{"formula": "gas-phase proton-transfer reaction Al(CH₃)₃ + CH₃SH → Al(CH₃S)(CH₃)₂ + CH₄", "xc": "r²SCAN-D4//ωB97X-D3(BJ)", "enthalpy of reaction at 298 K [kJ mol⁻¹]": -118.0}